crystal & space group & system & functional & r²SCAN-calculated mean κ$_{ph}$ at 600 K [W m-1 K-1] & lowest principal lattice thermal conductivity at 600 K from the phonon Boltzmann equation with r2SCAN force constants [W m-1 K-1] & κ$_{ph}$ anisotropy ratio (max/min, 600 K, r2SCAN-BTE) & mean relative phonon linewidth at 600 K (BTE, r2SCAN) [%] & Wigner coherence term as a fraction of the total lattice thermal conductivity at 600 K (r2SCAN, Boltzmann transport) [%] \\
\hline
Sr2AlNbO6 & Fm-3m & temperature: 600 & Boltzmann equation in r2SCAN & 4.5 & 4.51 & 1.00 & 4.90 & 22.00 \\
Be$_{2}$AlNbO$_{6}$ & R-3 & temperature: 600 & Boltzmann equation in r2SCAN & 7 & 6.19 & 1.20 & 2.90 & 13.00 \\